{"formula": "cubic Si3C5", "sg": "P-43m", "xc": "HSE06@PBE", "calculated smallest direct gap [eV]": 2.343}